| Crystal | Space group | System | Method | Remark | E_vac − E_VBM [eV] | lab value |
|---|---|---|---|---|---|---|
| Si3As3N | No. 176 | (0001)-oriented surface, 3.8 Å film | PBEsol+D3(BJ) | - | 5.7 | - |
| anatase HfO2 | I41/amd | (001) surface, 13.2 Å film | PW91 | - | 5.9 | - |
| SiS2 (silicon disulfide) | No. 14 | two-dimensional (2D) nanosheet, 2 layers | PBE+D3(BJ) | - | 6.4 | - |
| In2SeS | No. 164 | two-dimensional (2D) nanosheet, 1 layer | r2SCAN+D3(BJ) | doubtful | 6.6 | - |
| SrCd2Sb2 | P-3m1 | (11-20) surface, 4.7 Å film | PBEsol | - | 4.5 | - |
| SiGe | No. 15 | (0 0 1)-oriented surface, 13.9 Å film, hydrogen-capped | PBEsol | - | 4.7 | - |
| MoSeTe | No. 160 | two-dimensional (2D) nanosheet, 2 layers | LDA | doubtful | 5.5 | - |
| Mg2AsI | R3m | (11-20) surface, 6.6 Å film | HSE06@PBE | - | 5.4 | - |
| CaH2 (calcium hydride) | No. 225 | (1 1 0)-oriented surface, 11.4 Å film | PBEsol | - | 2.9 | - |
| HgPbSeTe | No. 186 | two-dimensional (2D) nanosheet, 1 layer | LAK | doubtful | 6.0 | - |
| As2Se3 (arsenic triselenide) | No. 166 | two-dimensional (2D) nanosheet, 3 layers | r2SCAN+rVV10 | - | 5.2 | - |
| Ge2SeS | - | two-dimensional (2D) nanosheet | LDA | - | 4.5 | - |
| Cd2CaP2 | No. 164 | (11-20)-oriented surface, 8.6 Å film | PBE0@PBE | - | 5.0 | - |
| Cd2BaSb2 | No. 164 | (10-11)-oriented surface, 11.0 Å film | PBEsol | - | 3.8 | - |
| HgS | P63mc | (10-10) surface, 3.6 Å film | revTPSS | - | 5.1 | HgS (phase not stated): ionisation energy = 5.9 eV (photoelectric threshold) |
| wurtzite indium arsenide | - | (11-20)-oriented surface, 8.5 Å film | LDA | - | 5.3 | InAs (F-43m): ionisation energy = 5.3 eV (photoemission threshold) |